Simulation summary

Within r2SCAN, O trapped at a vacancy of Mo in MoP (P-6m2) (O next to 2 Mo and 4 P) (remark: not checked against measurements) is found to have a binding energy of interstitial O to the vacancy (positive if they attract, without zero-point energy) of 0.89 eV and a binding energy of interstitial O to the vacancy (positive if they attract, with zero-point energy) of 0.92 eV.

O bound to a monovacancy in rhenium (P63/mmc) (O in 3-fold Re coordination) was studied in r2SCAN (remark: not checked against measurements), where its binding energy of interstitial O to the vacancy (positive if they attract, without zero-point energy) equals 2.11 eV and its binding energy of interstitial O to the vacancy (positive if they attract, with zero-point energy) equals 2.15 eV.